Simulation summary

crystal & system & theory & remark & log10(k_rev/s⁻¹) at 300 °C, per site at unit coverages \\
\hline
the reaction HCOOH* → HCO* + OH* on Mo(321) precovered with 10.8 F per nm² & 1.11 nm² cell & harmonic transition-state theory on rev-vdW-DF2 & this method missed its lab check on clean surfaces' barriers; the layer rearranges into a higher form than its reference, and a lower one may exist & 0.6 \\